At the r2SCAN+rVV10 level, VGe2 (vanadium digermanide) in P6_222, no. 180 shows an elastic shear modulus of 118 GPa and a Young's modulus E of 280 GPa.
According to r²SCAN, Al8Ba2S13 in Pm, no. 6 has an elastic shear modulus of 22 GPa and a Young's modulus E of 55 GPa.
At the r²SCAN level, In3Rh2Sb in I-4m2, no. 119 shows an elastic shear modulus of 43 GPa and a Young's modulus E of 114 GPa.
According to r²SCAN, Ga3Co4Ge in R-3m, no. 166 has an elastic shear modulus of 82 GPa and a Young's modulus E of 215 GPa.
At the r2SCAN+rVV10 level, ThIn2Se3 in C2/m, no. 12 shows an elastic shear modulus of 15 GPa and a Young's modulus E of 38 GPa.
According to r²SCAN, GeSi7 in P63mc has an elastic shear modulus of 67 GPa and a Young's modulus E of 162 GPa.
According to r²SCAN, GdSi23O47F in P1 has an elastic shear modulus of 40 GPa and a Young's modulus E of 89 GPa.
At the r²SCAN level, Co5FeSc2Si2 in P4/mbm, no. 127 shows an elastic shear modulus of 93 GPa and a Young's modulus E of 234 GPa.